First-principles data

r2SCAN gives interstitial Si near the interface of HfO2/SiO2 on Si(001) (2.6 Å into the amorphous SiO2 from interface 1, the upper (001) face of Si against SiO2, bonded to 2 O at charge +2, bonded to 1 O + 2 Si at charge -2) (remark: one site in one model; one charge is only metastable; includes a wider rearrangement of the stack; the defect moves or rebonds away from this site; the same calculation in HSE06 missed its lab check) a transition level above valence band of Si (+1/0) of -0.80 eV and a transition level above valence band of Si (0/-1) of 0.94 eV.